Simulation summary

Q: What does r2SCAN give for Y3Cu4Ge2Si2 in Immm?
A: The average Bader volume per Y atom is 14.9 Å³, the average Bader volume per Cu atom is 14.9 Å³, the average Bader volume per Ge atom is 20.4 Å³ and the average Bader volume per Si atom is 21.9 Å³.

Task: estimate the r²SCAN+rVV10 result for NaBiGeCl6 in P42nm.
Answer: average Bader volume per Na atom 9.0 Å³, average Bader volume per Bi atom 20.5 Å³, average Bader volume per Ge atom 16.4 Å³ and average Bader volume per Cl atom 33.5 Å³

Q: What does r2SCAN give for SrS2 in I4/mcm?
A: The average Bader volume per Sr atom is 18.5 Å³ and the average Bader volume per S atom is 26.8 Å³.

Q: What does r2SCAN give for Sc2HfIr in Cmcm?
A: The average Bader volume per Sc atom is 12.7 Å³, the average Bader volume per Hf atom is 26.1 Å³ and the average Bader volume per Ir atom is 32.4 Å³.

Q: What does r2SCAN give for Bi5Ti2O12 in C2/m?
A: The average Bader volume per Bi atom is 17.2 Å³, the average Bader volume per Ti atom is 6.9 Å³ and the average Bader volume per O atom is 13.9 Å³.

Task: estimate the r2SCAN result for Mg4AgIn7 in C2/m.
Answer: average Bader volume per Mg atom 8.3 Å³, average Bader volume per Ag atom 25.1 Å³ and average Bader volume per In atom 30.9 Å³

Q: What does r²SCAN+rVV10 give for C16H16O6 in P-1?
A: The average Bader volume per C atom is 9.2 Å³, the average Bader volume per H atom is 6.2 Å³ and the average Bader volume per O atom is 14.4 Å³.

Task: estimate the r2SCAN result for ScCuAg in P4/nmm.
Answer: average Bader volume per Sc atom 11.0 Å³, average Bader volume per Cu atom 17.9 Å³ and average Bader volume per Ag atom 21.3 Å³

Task: estimate the r2SCAN result for β-Li3TaO4 in C2/c.
Answer: average Bader volume per Li atom 3.0 Å³, average Bader volume per Ta atom 9.0 Å³ and average Bader volume per O atom 14.1 Å³

Q: What does r²SCAN+rVV10 give for Fr2CuAsS4 in P-1?
A: The average Bader volume per Fr atom is 40.1 Å³, the average Bader volume per Cu atom is 14.5 Å³, the average Bader volume per As atom is 14.6 Å³ and the average Bader volume per S atom is 30.3 Å³.

Task: estimate the r2SCAN result for SrPt2Zn2 in I4/mmm.
Answer: average Bader volume per Sr atom 17.8 Å³, average Bader volume per Pt atom 24.9 Å³ and average Bader volume per Zn atom 14.8 Å³

Task: estimate the r2SCAN result for Y5ZrZn4 in P4/mmm.
Answer: average Bader volume per Y atom 18.2 Å³, average Bader volume per Zr atom 35.6 Å³ and average Bader volume per Zn atom 27.8 Å³

Task: estimate the r2SCAN result for Ca2LaCu6 in P6/mmm.
Answer: average Bader volume per Ca atom 14.3 Å³, average Bader volume per La atom 22.6 Å³ and average Bader volume per Cu atom 21.3 Å³

Q: What does r2SCAN give for Cu2AuGa2 in C2/m?
A: The average Bader volume per Cu atom is 12.7 Å³, the average Bader volume per Au atom is 20.8 Å³ and the average Bader volume per Ga atom is 14.6 Å³.

Task: estimate the r2SCAN result for Yb3Ni6Si2 in Im-3m.
Answer: average Bader volume per Yb atom 15.9 Å³, average Bader volume per Ni atom 13.6 Å³ and average Bader volume per Si atom 16.2 Å³

Q: What does r2SCAN give for La2Mg3Ge6 in Cmcm?
A: The average Bader volume per La atom is 23.7 Å³, the average Bader volume per Mg atom is 6.9 Å³ and the average Bader volume per Ge atom is 29.6 Å³.

Task: estimate the r²SCAN+rVV10 result for Li2AgAsI6 in R3.
Answer: average Bader volume per Li atom 4.1 Å³, average Bader volume per Ag atom 20.7 Å³, average Bader volume per As atom 18.6 Å³ and average Bader volume per I atom 44.2 Å³

Task: estimate the r²SCAN+rVV10 result for RbSm2Ag3Se5 in Cmcm.
Answer: average Bader volume per Rb atom 27.8 Å³, average Bader volume per Ag atom 21.5 Å³, average Bader volume per Sm atom 18.2 Å³ and average Bader volume per Se atom 31.4 Å³

Q: What does r2SCAN give for La3Pd3Zn8 in Immm?
A: The average Bader volume per La atom is 22.1 Å³, the average Bader volume per Pd atom is 20.7 Å³ and the average Bader volume per Zn atom is 17.4 Å³.

Task: estimate the r2SCAN result for Pd3Se2 in R32.
Answer: average Bader volume per Pd atom 17.7 Å³ and average Bader volume per Se atom 20.7 Å³

Task: estimate the r²SCAN+rVV10 result for K2CeScS4 in P2/m.
Answer: average Bader volume per K atom 20.8 Å³, average Bader volume per Ce atom 20.0 Å³, average Bader volume per Sc atom 10.8 Å³ and average Bader volume per S atom 32.6 Å³

Q: What does r²SCAN+rVV10 give for Ba2CdThTe5 in Cmc21?
A: The average Bader volume per Ba atom is 28.9 Å³, the average Bader volume per Cd atom is 23.2 Å³, the average Bader volume per Th atom is 24.1 Å³ and the average Bader volume per Te atom is 45.2 Å³.

Task: estimate the r2SCAN result for BaMg4Ge2Si in P4/mmm.
Answer: average Bader volume per Ba atom 27.3 Å³, average Bader volume per Mg atom 7.5 Å³, average Bader volume per Ge atom 39.4 Å³ and average Bader volume per Si atom 50.1 Å³

Task: estimate the r2SCAN result for NaMn(CN)3 in R-3.
Answer: average Bader volume per Na atom 9.3 Å³, average Bader volume per Mn atom 8.9 Å³, average Bader volume per C atom 11.3 Å³ and average Bader volume per N atom 20.1 Å³